## wurtzite gallium nitride in P63mc, Cr_Ga defect, total magnetic moment 3 μB for q = 0 and 4 μB for q = -1
DD-r2SCAN results
remark: from an extrapolated curve; such barriers missed their lab check, and real ones can be far lower
classical h⁺ capture barrier (CCD curve crossing, q_initial = -1): 1.92 eV

## gas-phase reaction TiMe4 + HF → TiMe3F + CH4
PBE0-D3(BJ) results
remark: not checked against measurements; the reactants first form a complex; the barrier from the reactants' complex may be much higher
single-step enthalpy of the transition state relative to separated reactants at 298 K: -10.8 kJ/mol
entropy of the transition state relative to the separated reactants at 298 K and 1 bar, single step: -138 J/(mol K)

## In + Hf system (two neutral atoms in free space), energetically lowest electronic state obtained
scalar-relativistic r2SCAN results
highest occupied molecular orbital energy at a separation of 2.6 Å: -3.85 eV

## α-cristobalite SiO2(101) with 4.9 Si-H per nm², etch step (*O)3SiH + H2O(g) → (*O)3Si(OH) + H2(g) (H2O replacing H), 1.63 nm² surface cell
RPBE//r2SCAN+rVV10 results
remark: not checked against measurements
energy change on adsorption of the intact reactant (negative if bound): 0.07 eV
reaction energy from separated reactants to separated products: -0.78 eV
ΔE_rxn from isolated reactants to adsorbed products (before desorption): -0.74 eV
desorption energy E_des of the volatile product: -0.04 eV

## T-phase (P42/nmc) Hf0.5Zr0.5O2 (001) film with 6 layers of metal ions and vacuum on both sides, Miller indices referred to a 3.6 × 3.6 × 5.2 Å cell, alternating Hf and Zr planes, 1 O replaced by NH per 26 Å² cell on each surface
r2SCAN+rVV10 results
remark: not checked against measurements
surface energy (mean of both faces, relative to the crystal and free NH3 and H2O at 0 K): 2.3 J/m²
energy with respect to the bulk monoclinic (P21/c) phase and isolated NH3 and H2O molecules at 0 K: 720.1 meV per cation
energy of the parent bulk crystal relative to the bulk monoclinic (P21/c) phase: 94.5 meV per cation
reaction energy relative to the bare film per O replaced by NH, with NH3 consumed and H2O released (negative if favorable): 1.029 eV

## hydroxylated hexagonal La2O3(0001), with 10.0 OH per nm², reaction OH* + BuSH → SBu* + H2O (BuSH = butanethiol), 1.20 nm² cell
r2SCAN+rVV10 results
remark: the slab has a lower form; the surface has many forms, and lower ones may exist
d_La-S (new bond, product state): 3.50 Å

## amorphous In-Ga-Zn-O (In:Ga:Zn = 1:2:1), O atom (bonded to 4 Zn; to 3 Zn without the defect; 2.49 Å from the defect) at interstitial H (charge -1; as H on metal; nearest metals Zn at 1.8 Å, In at 1.9 Å, Zn at 2.8 Å, Ga at 3.0 Å and Zn at 3.2 Å)
r2SCAN results
remark: such values missed their lab check; a learned potential made the glass; usually not the lowest form at this charge; includes a lasting rearrangement of the glass
¹⁷O NMR quadrupolar coupling parameter C_Q: 2.01 MHz
η (EFG): 0.09

## dissociation step H2(a) → 2 H(a) over Ru(0001) with a Cp ligand density of 2.5 nm⁻², surface cell area 1.59 nm²
rev-vdW-DF2 results
remark: this method missed its lab check on clean surfaces' barriers; the clean surface's cell may differ in width; the top lies below the separated reactants or products
change in apparent activation energy relative to the clean surface, both measured from the gas phase: 0.03 eV

## Al2Y in Fd-3m, interstitial Y, in an open site, not as a dumbbell, lowest such form found
RPBE + dilute-defect thermodynamics results
remark: not checked against measurements
apparent defect formation energy at 300 °C, stoichiometric composition: 6.01 eV
E_f^eff (300 °C, 0.2 at.% excess Al): 7.08 eV
E_f^eff (300 °C, 0.2 at.% excess Y): 4.85 eV

## gaseous Me2SO2, name: dimethyl sulfone
binary-encounter-Bethe (BEB) theory on Hartree-Fock orbitals with an ωB97M-V threshold results
remark: not checked against measurements
100 eV total electron ionisation (EI) cross-section: 10.3 Å²
200 eV total electron ionisation (EI) cross-section: 8.64 Å²
500 eV total electron ionisation (EI) cross-section: 5.27 Å²
1000 eV total electron ionisation (EI) cross-section: 3.24 Å²

## the gas-phase dissociative electron attachment e⁻ + ZrCl3I → ZrCl3⁻ + I
PBE0-D3(BJ)//ωB97X-D3(BJ) results
remark: not checked against measurements; a ground state's spin is unsure
thermochemical onset at 0 K: 2.12 eV

## gaseous Al(OOH)F2
ωB97X-D3(BJ) results
net dipole moment: 2.47 D